Computed values

compound & symmetry & functional & volume [Å³/atom] \\
\hline
ZnZr$_5$ & P-62m & PET-MAD-S 1.6 (machine-learned potential) & 21.8 \\
Al$_4$CuPt & R-3m & revTPSS & 16.4 \\
GaZnAu$_2$Pb & P3m1 & DFT-PBEsol & 21.3 \\
chromium diarsenide (CrAs$_2$) & P-6m2 & DFT (LDA) & 16.3 \\